SiMe2(NMe2)2 adsorbed on fluorinated monoclinic HfO2(001), with 7.6 bridging F per nm² (coverage 0.95 × 10¹⁴ cm⁻², molecular state) was studied in r²SCAN+rVV10 (remark: one of several forms of this termination; the surface is metastable, as it has a lower form), where its shortest bond from adsorbate N to surface Hf equals 2.50 Å, its largest change in Si-N bond length on adsorption equals 0.128 Å, its largest change in C-N bond length on adsorption equals 0.046 Å and its largest change in C-H bond length on adsorption equals 0.012 Å.